Au₄Cu₂Zn₃ (space group C2/m) was studied in PET-OMAD-S (machine-learned potential), where its volume equals 14.6 Å³ per atom.
Within rVV10, a nanosheet of CaMnCl₄ (space group P2/m) (2 layers thick) is found to have a net spin moment of 0.83 μB per atom.
Within r²SCAN, the (112̄0) surface of Nb₄GeC₂Sb (space group P6̄m2) (4.9 Å thick film) is found to have an avg. NN distance rNN of 2.273 Å, a slab thickness d between the centres of the outermost atoms of 4.098 Å and a shortest interatomic distance of 2.071 Å.
Within HISS, the (112̄0) surface of HfTi₂MoN₄ (space group P3̄m1) (4.4 Å thick film) is found to have a DOS within ~0.2 eV of EF of 0.317 states/eV per atom.
Pd-site Ca in PdCoO₂ delafossite (sublattice concentration 1/7) was studied in HSE06, where its DOS within ~0.4 eV of EF equals 0.102 states/eV per atom.
Within r²SCAN, WFe₅Al₄ (space group P4/mmm) (remark: doubtful: it relaxed to a cell whose proportions differ from the given one's by over 8%) is found to have a lowest q = 0 optical phonon frequency ν_opt (minus sign if imaginary) of 56.14 cm⁻¹.
Within HISS, Sr2PtZn (space group P21/m) is found to have a DOS within ~0.2 eV of EF of 0.426 states/eV per atom.
The (001) surface of LuVO3 (space group Pnma) (10.3 Å film) was studied in HSE06, where its largest single-site spin moment (m_max) equals 1.632 μ_B.
The (010) surface of CrPdAs (space group Pnma) (5.7 Å film) was studied in HSE06, where its E_vac − EF equals 4.60 eV.
Within PBEsol, Cs₂AlH₃F₂ (space group Amm2) is found to have an electron effective mass of 0.73 m_0.
Within r²SCAN, La2Y2BiSb (space group Imma) is found to have a transverse acoustic velocity vT in polycrystalline form of 2.229 km/s and a Debye temperature from elastic constants of 231.9 K.
In₂SiS₂Se (space group P1̄) was studied in r²SCAN+rVV10, where its volume equals 25.8 Å³ per atom.
Within HSE03, the (110) surface of Al2SiSe (space group I-42d) (10.1 Å film) is found to have an electron affinity of 4.45 eV.
Within r²SCAN, MgAs4 (space group P21/c) is found to have a calculated band gap of 0.34 eV.
A film, in (001) orientation, of NbNi₃ (around 14 angstroms thick, outermost niobium swapped out for antimony) was studied in r²SCAN, where its DOS within ~0.2 eV of EF equals 0.620 states/eV per atom.
Within WC, Ba₂GeO₄ (space group I4/mmm) is found to have a calculated band gap of 2.42 eV.
The (101̄0) surface of Zr₆PdSe₂ (space group P6̄2m) (12.9 Å thick film) was studied in r²SCAN+SOC, where its E_vac − EF equals 3.61 eV.
Within PBEsol, Y₆As₅Bi (space group C2/m) is found to have a lowest q = 0 optical phonon frequency ν_opt (minus sign if imaginary) of 79.89 cm⁻¹.
Within PBEsol, Fe4NiAl3 (space group Cmmm) is found to have a volume of 11.1 Å³ per atom.
Within GW (G0W0@HSE06), Li-site Pt in RbLiCrO₄ (space group P6₃) (sublattice concentration 1/6) is found to have a calculated largest gap near EF of 4.020 eV and a calculated energy separation between the highest filled and lowest empty states of 4.020 eV.
Within r²SCAN, the (110) surface of Fe₅Pt₄Pd (space group P2/m) (4.6 Å thick film) is found to have an E_vac − EF of 4.99 eV.
Within PBEsol, neutral interstitial Tl in TlGe₃SbTe₅ (space group Cm) (simulation box of 30 atoms) is found to have a calculated energy separation between the highest filled and lowest empty states of 0.000 eV.
A nanosheet of WSTe (space group R3m) (layer number N = 1) was studied in HSE06+D3, where its calculated lowest direct bandgap equals 2.154 eV.
Pt substituting for Ir (site 1 of 2) in Zr2MnIr2CuAl2 (space group P-4m2) (1 in 8) was studied in PET-MAD-S 1.6 (machine-learned potential), where its energy of substitution equals -0.14 eV.
Within PBEsol, a neutral Ti vacancy (next to 2 Ga, 8 Ti and 2 Zn) in Ti6ZnGa (space group P4/mmm) (32-atom cell, from the pure elements) is found to have a formation energy E_f of 2.09 eV.
A neutral Ba vacancy in BaCoS2O8 (space group R-3) (48-atom cell) was studied in WC, where its calculated energy separation between the highest filled and lowest empty states equals 0.000 eV.
Within HSE06, the (001) surface of CsAlSe2 (space group C2/c) (5.5 Å film) is found to have an electron affinity of 1.96 eV.
Mn₂Ti₃O₈ (space group C2/m) was studied in PBEsol (remark: not the ground state), where its volume equals 11.0 Å³ per atom.
Within HISS, the (100) surface of BaZn₂InSn (space group P4/nmm) (7.0 Å thick film) is found to have a calculated band gap of 0.00 eV.
The (112̄0) surface of ZrNbCAs (space group P3̄m1) (5.0 Å thick film) was studied in HSE06 (remark: doubtful: it includes the strain energy of another functional's geometry), where its surface energy per unit area equals 2.34 J m-2.
Within r²SCAN+D3(BJ), a neutral vacancy on the Pt sublattice (site 2 of 4) in ordered PtS₁.₅Se₀.₂₅Te₀.₂₅ (space group P3m1) (simulation box of 36 atoms) is found to have a DOS within ~0.4 eV of EF of 0.298 states/eV per atom.
Within r²SCAN, the (110) surface of Nb₂MoCo (space group P4/mmm) (4.5 Å thick film) (remark: doubtful: it includes the strain energy of another functional's geometry) is found to have a surface energy per unit area of 2.46 J m-2.